We ran r2SCAN+D3(BJ) on Sb_Mo (next to 3 S and 3 Se) in Mo2V2S5Se3 in No. 1 (1/4 substitution) and found that its unit cell dimension a is 3.287 Å, its b is 5.700 Å, its c is 12.73 Å, its average of the 6 shortest interatomic distances from the doping site is 2.610 Å and its ΔV_atom/V_atom is 4.179 %.